{"compound": "RuAl (ruthenium aluminide)", "space_group": "Pm3̄m", "system": "Brᵢ migration, P_HBr = P_H₂ = 1 bar, hypothetical dilute solution with compound formation suppressed", "method": "r²SCAN+rVV10 + harmonic transition-state theory on rescaled r²SCAN geometries and vibrations", "remark": "not checked against measurements; the small cell strains the interstitial, raising its energy; the small cell strains the saddle, raising its energy", "common logarithm of the permeability coefficient in atoms per metre per second at 100 °C": -94.0, "common logarithm of the permeability coefficient in atoms per metre per second at 400 °C": -44.5, "common logarithm of the permeability coefficient in atoms per metre per second at 800 °C": -21.5}
{"compound": "NbB₂ (niobium diboride)", "space_group": "P6/mmm", "system": "Oᵢ migration, (001) in-plane, fastest direction overall, O₂ gas at 1 bar, extrapolated from infinite dilution assuming no compound forms", "method": "PBEsol + harmonic transition-state theory on rescaled r²SCAN geometries and vibrations", "remark": "not checked against measurements; the real crystal is probably full of vacancies, unlike this ideal one", "common logarithm of the permeability coefficient in atoms per metre per second at 100 °C": -19.6, "common logarithm of the permeability coefficient in atoms per metre per second at 400 °C": -3.2, "common logarithm of the permeability coefficient in atoms per metre per second at 800 °C": 4.5}
{"compound": "NiSi (nickel monosilicide)", "space_group": "Pnma", "system": "Brᵢ migration, parallel to [010], the direction of highest diffusivity, in 1 bar HBr + 1 bar H₂, treated as a dilute solid solution with no compound phases, at equilibrium Br replaces one Si and pushes it off its site", "method": "r²SCAN+rVV10 + harmonic transition-state theory on rescaled r²SCAN geometries and vibrations", "remark": "not checked against measurements; the small cell strains the interstitial, raising its energy; the small cell strains the saddle, raising its energy; one saddle of the network is mostly a move of host atoms, with an assumed prefactor; reaching this path from the most stable site may cost more", "common logarithm of the permeability coefficient in atoms per metre per second at 100 °C": -90.4, "common logarithm of the permeability coefficient in atoms per metre per second at 400 °C": -42.7, "common logarithm of the permeability coefficient in atoms per metre per second at 800 °C": -20.5}
{"compound": "HfN (hafnium nitride)", "space_group": "Fm3̄m", "system": "Brᵢ migration, lowest-energy state has Br occupying a N site with that N displaced, Br₂ partial pressure 1 bar, assuming dilute solution and no compound", "method": "r²SCAN+rVV10 + harmonic transition-state theory on rescaled r²SCAN geometries and vibrations", "remark": "not checked against measurements; the small cell strains the interstitial, raising its energy; the small cell strains the saddle, raising its energy", "common logarithm of the permeability coefficient in atoms per metre per second at 100 °C": -156.2, "common logarithm of the permeability coefficient in atoms per metre per second at 400 °C": -78.9, "common logarithm of the permeability coefficient in atoms per metre per second at 800 °C": -43.1}
{"compound": "Fe", "space_group": "Im-3m", "system": "Cl migration by the interstitial mechanism, ferromagnetic, under 1 bar of Cl2, as if the solution stayed dilute and no compound formed", "method": "RPBE + harmonic transition-state theory", "remark": "not checked against measurements; the small cell strains the interstitial, raising its energy; the small cell strains the saddle, raising its energy", "common logarithm of the permeability coefficient in atoms per metre per second at 100 °C": -50.1, "common logarithm of the permeability coefficient in atoms per metre per second at 400 °C": -19.9, "common logarithm of the permeability coefficient in atoms per metre per second at 800 °C": -5.9}
{"compound": "TiSi₂ (titanium disilicide)", "space_group": "Fddd", "system": "Pᵢ migration, in its equilibrium configuration P kicks out a host Si and occupies its site, along the fastest diffusion direction [100] (a shortest, c longest), P2 pressure of 1 bar, assuming a dilute solution and no compound formation", "method": "r²SCAN+rVV10 + harmonic transition-state theory on rescaled r²SCAN geometries and vibrations", "remark": "not checked against measurements; the lowest interstitial has a host atom off its site, which may take a high barrier to reach; in the undisturbed crystal it would dissolve less, bind to vacancies more strongly and perhaps move faster; one saddle of the network is mostly a move of host atoms, with an assumed prefactor; an unconverged hop may be higher", "common logarithm of the permeability coefficient in atoms per metre per second at 100 °C": -1.4}
{"compound": "Zr (zirconium)", "space_group": "P6₃/mmc", "system": "Fᵢ migration, highest-D direction, near-isotropic, exposed to HF and H₂ each at 1 bar, Henrian behavior and no compound precipitation assumed", "method": "r²SCAN + harmonic transition-state theory", "remark": "not checked against measurements; beyond the dilute limit, so only a formal value", "common logarithm of the permeability coefficient in atoms per metre per second at 100 °C": 19.7, "common logarithm of the permeability coefficient in atoms per metre per second at 400 °C": 18.9, "common logarithm of the permeability coefficient in atoms per metre per second at 800 °C": 18.6}
{"compound": "Ni₃Al (trinickel aluminide)", "space_group": "Pm3̄m", "system": "Clᵢ migration, at 1 bar Cl₂, assuming a dilute solution and no compound formation", "method": "PBEsol + harmonic transition-state theory on rescaled r²SCAN geometries and vibrations", "remark": "not checked against measurements; run without spin, though r2SCAN would give the crystal moments; the small cell strains the interstitial, raising its energy; the small cell strains the saddle, raising its energy", "common logarithm of the permeability coefficient in atoms per metre per second at 100 °C": -48.7, "common logarithm of the permeability coefficient in atoms per metre per second at 400 °C": -19.0, "common logarithm of the permeability coefficient in atoms per metre per second at 800 °C": -5.1}
{"compound": "W", "space_group": "Pm-3n", "system": "S migration by the interstitial mechanism, under 1 bar each of H2S and H2, as if the solution stayed dilute and no compound formed", "method": "r²SCAN+rVV10 + harmonic transition-state theory on rescaled r²SCAN geometries and vibrations", "remark": "not checked against measurements", "common logarithm of the permeability coefficient in atoms per metre per second at 100 °C": -46.8, "common logarithm of the permeability coefficient in atoms per metre per second at 400 °C": -17.2, "common logarithm of the permeability coefficient in atoms per metre per second at 800 °C": -3.3}
{"compound": "NiAl (nickel monoaluminide)", "space_group": "Pm3̄m", "system": "Iᵢ migration, lowest-energy state has I occupying an Al site with that Al displaced, I2 partial pressure 1 bar, assuming dilute solution and no compound", "method": "r²SCAN + harmonic transition-state theory", "remark": "not checked against measurements; the lowest interstitial has a host atom off its site, which may take a high barrier to reach; the small cell strains the interstitial, raising its energy; the small cell strains the saddle, raising its energy; one saddle of the network is mostly a move of host atoms, with an assumed prefactor; reaching this path from the most stable site may cost more", "common logarithm of the permeability coefficient in atoms per metre per second at 100 °C": -127.0, "common logarithm of the permeability coefficient in atoms per metre per second at 400 °C": -62.5, "common logarithm of the permeability coefficient in atoms per metre per second at 800 °C": -32.6}